Calculated properties

cubic Po3SSr4 (Pm-3m) by SG4 (remark: doubtful: it includes the strain energy of another functional's geometry) → ΔE_mix vs. Fm-3m SrPo and Fm-3m SrS 99.18 meV per atom
hexagonal GeO2, platinum-for-germanium substitution (Pt(Ge)), 1 out of 9 by PET-OMat-S (machine-learned potential) → substitution energy 6.43 eV
monoclinic ordered Ta0.5Nb0.5As0.5P0.5 (Cm) by BLYP (remark: doubtful: it includes the strain energy of another functional's geometry) → enthalpy of formation -0.60 eV atom⁻¹
Pt8Al (I4/mmm), (100) surface, 4.1 Å film by SG4 → N(E) within ~0.2 eV of EF 2.018 states/eV per atom
Co2Si3, (0001)-cut slab, ~9 Å thick, outermost Si replaced by Ge by LDA → N(E) within ~0.2 eV of EF 0.717 states/eV per atom
monoclinic ordered Cd0.8Zn0.2Se0.2Te0.8 (Cm) by r2SCAN → enthalpy of formation -0.60 eV atom⁻¹
RuSe2 (Pa-3), (001) surface, 12.0 Å film by r2SCAN → calculated direct band gap 0.786 eV
pseudobrookite MgO5Ti2, copper-for-titanium substitution (Cu(Ti)), doped with 12.5% copper by PBE0 → calculated HOMO-LUMO gap 2.371 eV, net μ_spin per cell 1 Bohr magnetons, maximum local spin moment 0.744 Bohr magnetons
Pt2Pd7 (P-31m), neutral Pd vacancy (next to 10 Pd and 2 Pt), 27-atom cell by r2SCAN → mean outward relaxation of the nearest neighbours around the defect -0.045 Å, largest displacement of a host atom 0.053 Å
rhombohedral Ag6F8Ni (R-3), neutral helium at an interstitial site (He(i)), cell size N_atoms = 30 by PBEsol → largest displacement of a host atom 0.281 Å
hexagonal Ag2Al3La (P6/mmm), neutral aluminum self-interstitial (Al(i)), vs. pure elements, 36 atoms/cell by HSE06 (remark: doubtful: it includes the strain energy of another functional's geometry) → formation enthalpy 1.96 eV
Ga2SiS (I-42d), (110) surface, 5.9 Å film by BEEF-vdW (remark: doubtful: it includes the strain energy of another functional's geometry) → surface energy γ 0.70 J/m2